wurtzite zinc oxide (space group No. 186), Cu–vacancy complex (CuZn–VZn), charge 0, spin 3/2, about C1 symmetry, nucleus: Zn with 4 O at 1.94 to 2.01 Å, 3.18 Å from the atom with the most spin
functional: DD-PBE0 on HSE06 geometries
remark: sensitive to the k-mesh
quadrupole coupling eQVzz/h of ⁶⁷Zn: 16.3 MHz
net spin on the atom (in its Voronoi cell): 0.010 electrons